Computed values

Crystal & Space group & Case & Theory & Remark & ZPL energy for hole capture by the -1 charge state [eV] & Relaxation energy for hole capture in charge state -1 [eV] & Mean energy of the phonons coupled to hole capture by a centre of charge -1 [meV] & Huang–Rhys factor S (lower bound, hole capture, q = -1) & Classical hole capture barrier from the configuration coordinate diagram (initial charge -1) [eV] \\
\hline
Al$_2$SiTe & I-42d, no. 122 & F replacing Te & r2SCAN+rVV10 with HSE06 band edges & further charges may be stable & 0.94 & 0.62 & 13 & 48.6 & 0.04 \\